Calculated properties

Task: estimate the r2SCAN + SOC result for CdSe5Zn4 in I-4m2.
Answer: Δ_SO 0.36 eV, valence-band spin splitting Δ_v 0.00 meV and conduction-electron spin splitting 0.00 meV

Task: estimate the r2SCAN + SOC result for Ru2HfSi in Fm-3m.
Answer: Δ_SO 0.11 eV, valence-band spin splitting Δ_v 0.00 meV, α (VB spin splitting) 0.00 eV Å, conduction-electron spin splitting 0.00 meV and linear spin-splitting coefficient of the conduction band 0.00 eV Å

Task: estimate the r2SCAN + SOC result for Cd3O12SrTi4 in Im-3.
Answer: Δ_SO 0.023 eV, valence-band spin splitting Δ_v 0.00 meV, α (VB spin splitting) 0.00 eV Å, conduction-electron spin splitting 0.00 meV and linear spin-splitting coefficient of the conduction band 0.00 eV Å

Q: What does r2SCAN + SOC give for HgMg2Se4Zn in I-42m?
A: The Δ_SO is 0.34 eV, the valence-band spin splitting Δ_v is 1 meV, the α (VB spin splitting) is 0.11 eV Å and the conduction-electron spin splitting is 0.00 meV.

Task: estimate the r2SCAN + SOC result for AsPSnZn in I212121.
Answer: Δ_SO 0.20 eV, valence-band spin splitting Δ_v 0.00 meV, α (VB spin splitting) 0.07 eV Å, conduction-electron spin splitting 0.00 meV and linear spin-splitting coefficient of the conduction band 0.07 eV Å

Q: What does r2SCAN + SOC give for Al3CuSe5 in P1?
A: The Δ_SO is 0.11 eV, the valence-band spin splitting Δ_v is 11 meV, the α (VB spin splitting) is 0.16 eV Å and the conduction-electron spin splitting is 0.00 meV.

Task: estimate the r2SCAN + SOC result for ScSe3Y in Pnma.
Answer: Δ_SO 0.41 eV, valence-band spin splitting Δ_v 0.00 meV, α (VB spin splitting) 0.00 eV Å, conduction-electron spin splitting 0.00 meV and linear spin-splitting coefficient of the conduction band 0.00 eV Å

Task: estimate the r2SCAN + SOC result for AsBSi2 in I-42d.
Answer: Δ_SO 0.14 eV, valence-band spin splitting Δ_v 0.00 meV and conduction-electron spin splitting 0.00 meV

Q: What does r2SCAN + SOC give for Cd2CuGaSe4 in I-42m?
A: The Δ_SO is 0.15 eV, the valence-band spin splitting Δ_v is 10 meV, the α (VB spin splitting) is 0.20 eV Å, the conduction-electron spin splitting is 0.00 meV and the linear spin-splitting coefficient of the conduction band is 0.07 eV Å.

Q: What does r2SCAN + SOC give for Na2SSe2Zr in C2/m?
A: The Δ_SO is 0.33 eV, the valence-band spin splitting Δ_v is 0.00 meV, the α (VB spin splitting) is 0.00 eV Å, the conduction-electron spin splitting is 0.00 meV and the linear spin-splitting coefficient of the conduction band is 0.00 eV Å.

Task: estimate the r2SCAN + SOC result for GeHfNi in F-43m.
Answer: Δ_SO 0.096 eV, valence-band spin splitting Δ_v 0.00 meV, conduction-electron spin splitting 0.00 meV and linear spin-splitting coefficient of the conduction band 0.07 eV Å

Task: estimate the r2SCAN + SOC result for HgMgSe2 in Pna21.
Answer: Δ_SO 0.30 eV, valence-band spin splitting Δ_v 0.00 meV, conduction-electron spin splitting 0.00 meV and linear spin-splitting coefficient of the conduction band 0.07 eV Å

Q: What does r2SCAN + SOC give for MgPd2Sb2Ti in I-42d?
A: The Δ_SO is 0.12 eV, the valence-band spin splitting Δ_v is 0.00 meV, the α (VB spin splitting) is 0.06 eV Å and the conduction-electron spin splitting is 0.00 meV.